Simulation summary

The reaction In(CH3)2* → InCH3* + CH3* (decomposition of an adsorbed fragment; the group's CH3 moves to a surface Si atom that is three or more bonds from its site, and its In atom bonds to a surface Si atom that is two bonds from its site) at the two atoms of one dimer (Si-In(CH3)2 and Si-CH3) on otherwise clean silicon (001)-(2×1) surface (2.36 nm² cell) was studied in r2SCAN+rVV10 (remark: the path was followed in a higher electronic state; the surface rearranged as it relaxed), where its bond distance of the new C-Si bond in the product state equals 1.88 Å and its bond distance of the new In-Si bond in the product state equals 2.66 Å.